Calculated properties

With r²SCAN, we obtain for an O atom (bonded to 1 In, 1 Ga and 1 Zn; 3.44 Å from the defect) at an O vacancy holding one H (charge +1; as H on metal; the missing O was bonded to 1 Ga and 2 Zn; nearest metals Ga at 1.7 Å, Zn at 1.8 Å, Zn at 2.4 Å, Zn at 3.3 Å and Zn at 3.4 Å) in reduced-density amorphous InGaZnO<sub>4</sub> (ρ = 5.53 g cm⁻³) (remark: not checked against measurements; a learned potential made the glass; without the cell's charged background, about 0.2 eV higher per unit of positive charge; with the core hole its sign may differ) an initial-state chemical shift of the O 1s binding energy from its mean in the defect-free film of 0.29 eV and an initial-state oxygen 1s core-electron binding energy minus that of the same atom without the defect of 0.42 eV.